Simulation summary

At the r²SCAN level, the 193Ir Mössbauer resonance in Al3IrPt2 (#123) shows an isomer shift against Ir metal (Ir) of -0.15 mm/s.
According to r2SCAN+rVV10, Ba2Bi2In2Sb (#12) has a nearest neighbours (In–Sb) of 2.84 Å, a nearest neighbours (In–Bi) of 3.20 Å and a nearest neighbours (Ba–Sb) of 3.34 Å.
According to r²SCAN, Re4Si2Y (#136) has a mean interband ε2 from 800 to 2500 nm of 18.
According to r²SCAN, O2Ta3 (#39) has a volume of 14.2 Å³ per atom.
At the r²SCAN level, AlLaS3 (#14) shows an energy above hull of 92 meV/atom, a cohesive energy of 5.11 eV/atom and a density of 3.66 g/cm³.
At the r²SCAN level, Rh4SbSn (#63) shows an absorption of a small sphere in water (400 to 700 nm) of 15 μm²/μm³ and an absorption of a small sphere in water (700 to 1350 nm) of 3.6 μm²/μm³.
According to r2SCAN shifted to the HSE06 gap + spin-orbit coupling, CsNp3O12Rb2 (#166) has a refractive index at 589 nm (across c) of 2.25 and a refractive index at 589 nm (along c) of 1.99.
According to r2SCAN+U, CeCl6LiSr (#163) has an energy above hull of 51 meV/atom and a density of 2.89 g/cm³.